With PET-OMat-S (machine-learned potential), we obtain for the PbSnSSe(11-20) surface (R3m) (8.4 Å film) a surface energy of 0.17 J/m².
Calculations on the neutral V_N defect in ZrMoN2 (P-6m2) (36-atom cell, from the pure elements) with MACE-MPA-0 (machine-learned potential) yield a formation energy of 2.32 eV.
Calculations on the neutral V_Zn defect in ZnSiN2 (zinc silicon nitride) (P3m1) (36-atom cell, from the pure elements) with PBE+D3(BJ) (remark: doubtful: it includes the strain energy of another functional's geometry) yield a formation energy of 3.67 eV.
Calculations on the Zr_Ta defect (3-fold site) in Ta2NbN3 (P-6) (16.7% Zr) with GGA-PBE yield a lattice constant a of 5.252 Å, a lattice constant c of 2.932 Å, a mean distance from the doped site to its 3 nearest neighbours of 2.110 Å and a change in volume per atom of 1.029 %.
With PBE0@PBE, we obtain for Ba2Sn2Hf3ZrO12 (Cm) a calculated band gap of 4.95 eV.
With GGA-PBE, we obtain for Hf2ZrNbTi4Si8 (Pmm2) a volume of 16.0 Å³ per atom.
With GGA-PBEsol, we obtain for LiZnP (lithium zinc phosphide) (F-43m) a Poisson's ratio (Hill average) of 0.190, a longitudinal speed of sound in a polycrystal of 6.191 km/s, a transverse speed of sound in a polycrystal of 3.829 km/s and an elastic Debye temperature of 507.3 K.
Calculations on the neutral H_i defect in monoclinic sodium hydroxide (24-atom cell) with GGA-PBE yield a largest shift of a host atom of 0.168 Å.
With SevenNet-l3i5 (machine-learned potential), we obtain for the (110) surface of Hf2CN (P4/mmm) (4.5 Å film) a surface energy of 1.51 J/m².
Calculations on a neutral Al-on-P antisite in zinc-blende AlP (F-43m) (32-atom cell) with HSE03 (remark: doubtful) yield a net spin moment of the cell of 2 μB.
Calculations on ordered Bi2Se2.5Te0.5 (C2/m) with PBE+D3(BJ) yield a mean distance from Se to its 3 nearest neighbours of 2.917 Å.
Calculations on the ordered Al0.25Ga0.75As(010) surface (Cm) (4.0 Å film) with PET-MAD-S 1.6 (machine-learned potential) yield a surface energy of 0.56 J/m².
With r2SCAN+D3(BJ), we obtain for a sheet of InGaSe2 (P3m1) (3 layers) (remark: doubtful) an electron affinity of 4.33 eV.
Calculations on the Sn_Al defect in SbNi2AlO6 (R3) (1 in 4) with GGA-PBE (remark: doubtful) yield a net spin moment of the cell of 0.347 μB and a largest spin moment on one atom of 1.472 μB.
With GGA-PBEsol, we obtain for SrCdF4 (R-3m) an electron effective mass of 0.53 electron masses.
With r2SCAN0, we obtain for the In_Mg defect (next to 1 Se and 3 Te) in CdMg3SeTe3 (Pmm2) (1 in 12) a calculated widest gap near the Fermi level of 1.951 eV and a largest spin moment on one atom of 0.184 μB.